Simulation summary

The initial uptake of tetrakis(dimethylamido)hafnium after the inhibitor butylphosphonic acid (100 Pa; a full layer wherever it stays) on pristine TiN(100) against an amorphous HfO₂ surface carrying 6.7 OH groups per nm² (precursor pressure of 10 Pa) was studied in transition-state theory on optB88-vdW//r2SCAN+rVV10 (no better than guessing on published processes) (remark: r2SCAN+rVV10 missed its lab check on sticking probabilities; first steps on ideal surfaces, not a film's selectivity; one patch of a glass that a learned potential made; this approach missed its lab check on selectivity; uptake on HfO2 is rough; uptake on TiN(100) may be too low), where its log10 of the uptake rate on TiN(100) over that on HfO₂ at 150 °C equals -79.7, its log10 of the uptake rate on TiN(100) over that on HfO₂ at 250 °C equals -64.4 and its log10 of the uptake rate on TiN(100) over that on HfO₂ at 350 °C equals -54.0.